compound  space group  method  enthalpy of formation [eV/atom]  experimental value
Br2ClNaPb  Cmcm, No. 63  r2SCAN+rVV10  -1.5  -
Co2LiO4  P2/m, No. 10  r2SCAN+U  -1.4  -
Mn4Ni2O12Zn3  C2/c, No. 15  r2SCAN+U  -1.8  -
InPd2Yb2  P4/mbm, No. 127  r2SCAN meta-GGA  -0.8  -
NbCr  Pm-3m  r2SCAN meta-GGA  0.2  -
Ba2Br6Pd  P21/c, No. 14  r2SCAN+rVV10  -1.8  -
Rb3Np(PO4)2  P-3m1  r2SCAN+U  -2.8  -
Bi2Po5Sn2  P-3m1, No. 164  r2SCAN+rVV10  -0.2  -
MgMnSe2  R-3m, No. 166  r2SCAN meta-GGA  -1.2  -
AlCaFO4Sr2  Fmmm, No. 69  r2SCAN meta-GGA  -3.4  -
CuNpSe2  P21/c, No. 14  r2SCAN meta-GGA  -1.3  -
Na3AuIn3O8  C2/m  r2SCAN meta-GGA  -1.5  -
Mn6Ni16Si7  Fm-3m, No. 225  r2SCAN meta-GGA  -0.5  -
HgSe2·2NH3  P-1  r2SCAN+rVV10  -0.3  -
CuPd4Sn3Sr2  P-4m2, No. 115  r2SCAN meta-GGA  -0.6  -
O6PaSbTl2  Fm-3m, No. 225  r2SCAN meta-GGA  -2.1  -
Ni3Si  P63/mmc, No. 194  r2SCAN meta-GGA  -0.4  Ni3Si (Pm-3m): formation enthalpy = -149 kJ/mol (298 K)
AlAuNb  P-6m2, No. 187  r2SCAN meta-GGA  -0.3  -
Co4MgSi6  I-42m, No. 121  r2SCAN meta-GGA  -0.3  -
MnGa2Se2S2  C2  r2SCAN meta-GGA  -0.9  -
AcCeNa2Te4  P2/m, No. 10  r2SCAN+rVV10  -1.6  -
C18H34CoN4O14  P-1  r2SCAN+rVV10  -0.6  -
Si10VW4  I4/mmm, No. 139  r2SCAN meta-GGA  -0.3  -
InSnSeI  P3m1  r2SCAN+rVV10  -0.4  -